According to PBEsol ΔSCF on HSE06 geometries, a Si atom (bonded to 4 Si at 2.35 to 2.36 Å; 8.8 Å into the Si from the interface) in a stack of SiO2 on Si(001) (model 3) (remark: atoms' shifts narrowly missed their lab check; one small model of the interface; the frozen core made Si's shifts 12% too large in test molecules) has a Si 2p BE shift (reference: mean Si⁰ peak position inside the Si layer) of -0.01 eV, an initial-state contribution to the Si 2p core-level shift relative to the mean line inside the Si of -0.01 eV and a final-state screening component of the Si 2p XPS shift from the mean line in the bulk-like region of the Si of 0.00 eV.